Computed values

Compound	Symmetry	Functional	Result
monoclinic BaAuSbTe3	P21/m	r²SCAN+rVV10	b-axis hole effective mass 0.29 m₀; hole effective mass along the a axis 4.1 m₀; effective hole mass along the ab-plane normal 22 m₀
monoclinic PmP3O9	Cc	r²SCAN	hole effective mass m_h* at 2° from [001] 4.7 m₀; hole eff. mass (2° from bc-plane normal) 12 m₀; b-axis hole effective mass 23 m₀
Ca3IrO6	P21/c	r²SCAN	hole mass 14° off the ab-plane normal 2.9 m₀; b-axis hole effective mass 3.9 m₀; hole effective mass at 14° from the a axis 5.7 m₀
NaLaCl4	C2/c	r²SCAN+rVV10	b-axis hole effective mass 1.2 m₀; hole eff. mass (7° from bc-plane normal) 4.0 m₀; hole effective mass m_h* at 7° from [001] 6.9 m₀
monoclinic CaV(AsO4)2	C2/m	r²SCAN+U	b-axis hole effective mass 3.4 m₀; hole effective mass along a* 18 m₀
rhombohedral Rb3La3US8	R-3m	r²SCAN+rVV10	effective hole mass parallel to the ab plane 2.2 m₀
monoclinic LiCrPO4	P21/m	r²SCAN+U	m_h* (∥ c) 4.7 m₀; b-axis hole effective mass 13 m₀
rhombohedral SrPdF6	R-3	r²SCAN	effective hole mass parallel to the ab plane 6.7 m₀; m_h* (∥ c) 6.2 m₀
Fe4O3F5	Imm2	r²SCAN+U	hole effective mass along the a axis 4.5 m₀; b-axis hole effective mass 28 m₀
NaCuUSe3	Cmcm	r²SCAN	m_h* (∥ c) 1.8 m₀; hole effective mass along the a axis 5.2 m₀; b-axis hole effective mass 15 m₀
triclinic CsGaSn2F8	P-1	r²SCAN	hole effective mass m_h* at 10° from [001] 1.2 m₀; hole mass along an axis tilted 21° from [1−10] 2.2 m₀; hole mass along an axis tilted 20° from [110] 15 m₀
triclinic KRhH2Cl8	P-1	r²SCAN+rVV10	m_h* (∥ c) 5.5 m₀; hole effective mass m_h* at 5° from the b* axis 14 m₀; hole eff. mass (2° from bc-plane normal) 19 m₀
tetragonal CsLiUF8	I-4	r²SCAN	effective hole mass parallel to the ab plane 9.2 m₀
monoclinic Ca2ZnSbP	P21/m	r²SCAN+rVV10	b-axis hole effective mass 0.096 m₀; hole eff. mass (8° from bc-plane normal) 0.70 m₀; hole effective mass m_h* at 8° from [001] 0.75 m₀
monoclinic CaCu3(P2O7)2	P21/c	r²SCAN	hole mass along an axis tilted 10° from [101] 3.5 m₀; hole mass along an axis tilted 5° from [10−1] 19 m₀
C11H15N5O3	P-1	r²SCAN+rVV10	hole mass along an axis tilted 3° from [101] 15 m₀
monoclinic Ag3PtF7	Cm	r²SCAN	m_h* (∥ c) 3.0 m₀; hole effective mass along a* 40 m₀
rhombohedral Sr3Ca3SnS8	R-3m	r²SCAN+rVV10	effective hole mass parallel to the ab plane 1.2 m₀; m_h* (∥ c) 1.3 m₀
tetragonal Ba2HTeF	I-4m2	r²SCAN+rVV10	effective hole mass parallel to the ab plane 0.72 m₀
K2Ag2HgCl6	C2/m	r²SCAN+rVV10	hole effective mass m_h* at 12° from [001] 2.5 m₀; b-axis hole effective mass 4.1 m₀; hole eff. mass (12° from bc-plane normal) 6.1 m₀
rhombohedral TlBi(SO4)2	R-3	r²SCAN	effective hole mass parallel to the ab plane 1.9 m₀; m_h* (∥ c) 1.3 m₀
monoclinic AgMn5Cl12	C2/m	r²SCAN+U+rVV10	hole effective mass along the a axis 5.5 m₀; b-axis hole effective mass 6.0 m₀
Cm2MoN4	Fddd	r²SCAN	m_h* (∥ c) 0.97 m₀; hole effective mass along the a axis 1.9 m₀; b-axis hole effective mass 9.3 m₀
monoclinic AgGaCl5	C2/c	r²SCAN+rVV10	hole effective mass m_h* at 3° from [001] 4.1 m₀; b-axis hole effective mass 21 m₀; hole eff. mass (3° from bc-plane normal) 31 m₀
monoclinic V5O12	P21/c	r²SCAN+U	b-axis hole effective mass 6.2 m₀; hole effective mass at 2° from the a axis 7.2 m₀
tetragonal Cs2SrCrCl6	I4/mmm	r²SCAN+U+rVV10	effective hole mass parallel to the ab plane 16 m₀; m_h* (∥ c) 0.87 m₀
hexagonal Gd3(SeO3)4F	P63mc	r²SCAN	effective hole mass parallel to the ab plane 2.7 m₀; m_h* (∥ c) 4.1 m₀
trigonal Y6MgSi2S14	P3	r²SCAN	effective hole mass parallel to the ab plane 3.1 m₀; m_h* (∥ c) 1.7 m₀
Li6FeBr6Cl2	I4/mmm	r²SCAN+U	m_h* (∥ c) 32 m₀
orthorhombic BaSrHgSb2	Cmc21	r²SCAN+rVV10	hole effective mass along the a axis 0.17 m₀; b-axis hole effective mass 0.43 m₀; m_h* (∥ c) 0.54 m₀
triclinic C12H10N2S2Sn	P-1	r²SCAN+rVV10	hole mass along an axis tilted 4° from [10−1] 3.4 m₀; hole effective mass m_h* at 25° from the b* axis 10 m₀
KPbCoCl5	C2/c	r²SCAN+U+rVV10	hole effective mass m_h* at 4° from [001] 1.0 m₀; b-axis hole effective mass 7.2 m₀; hole eff. mass (4° from bc-plane normal) 16 m₀